DFT results

| crystal | symmetry | case | theory | remark | result |
|---|---|---|---|---|---|
| ordered Ge0.875Si0.125 | R3 | Si-site In (In(Si)), 1 out of 4 | GGA-PBE | doubtful: the average over energy may be far from the value at the Fermi level itself, and can even change the other way | DOS within ~0.4 eV of EF 0.189 states/eV per atom |
| ordered In0.8Ga0.2As | Imm2 | (100)-oriented surface, t_film = 6.5 Å | GGA-PBEsol | - | IP 4.91 eV |
| LiAlS2 | P3m1 | (11-20) surface, 7.5 Å film | GGA-PBEsol | - | electron affinity (EA) 3.50 eV |
| AlB5N6 | R3 | N-site Si (Si(N)) (site 1 of 4), 1 out of 24 | GGA-PBEsol | - | lattice parameter a 4.661 Å; c-axis length 13.19 Å; average bond length at the dopant site (3 nearest neighbors) 1.842 Å; relative change in mean atomic volume 4.182 % |
| MnP-type NiSi | Pnma | (100)-oriented surface, t_film = 5.1 Å | LDA | - | DOS within ~0.2 eV of EF 0.750 states/eV per atom |
| C49 HfSi2 | - | neutral Hf antisite on the Si site (Hf(Si)) (next to 6 Hf and 2 Si), 30-atom simulation cell, Si-rich chemical potentials | GGA-PBEsol | - | formation energy 3.29 eV |
| WSSe | R3m | - | LDA | - | E_f -0.82 eV per atom |
| LaNi2B2C | I4/mmm | (100)-oriented surface, t_film = 3.8 Å | MACE-MPA-0 (machine-learned potential) | - | surface formation energy 1.61 J m-2 |